DFT results

4H-SiC, tungsten substituting for silicon, 4H polytype, charge 0, spin 1, on the quasi-cubic site of Si, about C3v symmetry, nucleus: Si with 4 C at 1.87 to 1.89 Å, 3.13 Å from the atom with the most spin, mean of 6 alike; DD-PBE0 on HSE06 geometries; Voronoi atomic spin population ρ 0.022 electrons
AlI3 adsorbed on Al/Ir-terminated IrAl(110) precovered with 7.8 Cl per nm², 1.02 nm² cell; RPBE//rev-vdW-DF2 (remark: the same calculation in rev-vdW-DF2 missed its lab check on clean surfaces; the layer rearranges into a higher form than its reference, and a lower one may exist; it may split as it lands; it binds differently on the clean surface); ΔΔE_ads vs. clean surface (positive = weaker binding) 2.71 eV
amorphous SiO2 slab bearing 4.1 OH per square nanometer of surface, band of the rock of CH3 bonded to C (mixed with the C-C stretch of CH2 bonded to C and Si; skeletal bend at Si bonded to C and three O; the lower in wavenumber of 2 such; one mode per cell) at the reacting site after the step O-H* + Si(nPr)(OMe)3 → O-Si(nPr)(OMe)2* + MeOH, 1.5 nm² per periodic cell; r2SCAN+rVV10 (remark: one small patch, and a learned potential made the glass; the product may have lower forms); contrib. of named motion to band 31 %
the gas-phase ion-pair formation e⁻ + CF3SH → CF2SH⁺ + F⁻ + e⁻, parent molecule: trifluoromethanethiol; r2SCAN-D4//ωB97X-D3(BJ) (remark: not checked against measurements); thermochemical reaction threshold ΔE(0 K) 9.38 eV
amorphous HfO2 surface bearing 6.7 OH groups per nm², reaction O-H* + HfCp2Me2 → O-Hf(C5H5)Me2* + CpH (HfCp2Me2 = bis(cyclopentadienyl)dimethylhafnium) at a full inhibitor layer of aniline (bound by aniline + OH* → C6H6N* + H2O; 4.2 per nm²), in-plane cell area 1.19 nm²; rev-vdW-DF2//r2SCAN+rVV10 (remark: not checked against measurements; from a constrained structure, not a true saddle; one patch of a glass that a learned potential made); E_TS − E(separated reactants) 5.52 eV; transition-state energy relative to the adsorbed state 6.09 eV; ΔE_TS = E_TS(with inhibitor) − E_TS(without inhibitor), best site on each surface 5.29 eV
HF adsorbed on Ge(100)-(2×1), with one SH and one H on each dimer, and every SH on the same side of the row, coverage 0.78 per nm², intact; HSE06-D3//r2SCAN+rVV10 (remark: not checked against measurements); adsorption energy, defined as E(adsorbate/surface) − E(surface) − E(free adsorbate) -0.46 eV
HCl-mediated In–O bond scission in the In2O3 model cluster In(OH)F(H2O)-OIn(OH)2(H2O) in water, via initial addition of the incoming ligand to the metal, 1 M etchant as a preformed complex, 3 added explicit waters; ωB97M-V/C-PCM//B3LYP-D4 (remark: this method missed its lab check; the metal has fewer neighbors than in many solids, so may react far more easily than its film; the metal may hold too few waters; ωB97M-V's barriers on metals are below measured ones; forms with a further bridge, which can be much lower, were left out); activation free energy at 25 °C (largest rise from the reactants or any earlier minimum) 60.5 kJ/mol; log10 of the reaction rate per bond in 1/s from the Eyring equation at 25 °C with the preassociated etchant complex at 1 M 2.2
OH-covered Cu2O(100) (5.6 bridging OH per nm²), a model for native Cu oxide, reaction [C4H10O3P]* + Ru(tmm)(CO)3 → [C4H10O3P]Ru(tmm)(CO)2* + CO (Ru(tmm)(CO)3 = tricarbonyl(trimethylenemethane)ruthenium) at a full inhibitor layer of butylphosphonic acid (bound by BuPO3H2 + OH* → PC4H10O3* + H2O; 5.6 per nm²), less one molecule per cell,, 10 Pa gas pressure, 1.43 nm² cell; transition-state theory on r2SCAN+rVV10 (remark: not checked against measurements; from a constrained structure, not a true saddle; other bonds change too; the reference layer relaxed to a lower form; with estimated vibrations); log10 of the first-order pre-exponential factor for reaction of the adsorbed species in s⁻¹ at 250 °C 12.4; lg(k/s⁻¹) for the reaction starting from the adsorbed state, 250 °C -31.4
extra O atom at an interstitial site in a stack of monoclinic HfO2(001) between TiN(111) electrodes, d = 0.9 Å from the electrode's outermost plane, interface 1, 6.3×10¹³ cm^-2; HSE06 hybrid DFT (remark: one site in one model; only its sign was checked against measurements); ΔSBH for electrons (positive = increase in effective work function) 0.04 eV
amorphous In-Ga-Zn oxide (In:Ga:Zn = 1:3:2), Ga atom (bonded to 5 O; 3.46 Å from the defect) at interstitial H (charge -1; as H on metal; nearest metals Ga at 1.6 Å, Zn at 1.8 Å, Ga at 3.0 Å, Ga at 3.3 Å and Zn at 3.4 Å); HSE06 on r2SCAN geometries (remark: such values missed their lab check; a learned potential made the glass; usually not the lowest form at this charge; the sign means little, as η is near 1); nuclear quadrupole coupling constant C_Q of ⁷¹Ga -13.8 MHz
amorphous Ga2O3 (a-Ga2O3), O atom (bonded to 3 Ga; 3.99 Å from the defect) at interstitial H (charge +1; as a hydroxyl; nearest metals Ga at 2.2 Å, Ga at 2.3 Å, Ga at 2.6 Å, Ga at 2.9 Å and Ga at 2.9 Å); r2SCAN meta-GGA (remark: such values missed their lab check; a learned potential made the glass; includes a lasting rearrangement of the glass); electric quadrupole coupling constant C_Q of the O-17 nucleus 5.57 MHz; electric-field-gradient (EFG) asymmetry η 0.45
CuAu-I AlGaAs2, oxygen substituting for arsenic, chemically ordered alloy, elemental reservoirs (Δμ_i = 0 for all species); rev-vdW-DF2 with HSE06 band edges (remark: not checked against measurements); formation energy (E_F = E_g/2) -1.73 eV; preferred defect charge q with the electron chemical potential at mid-gap -1 e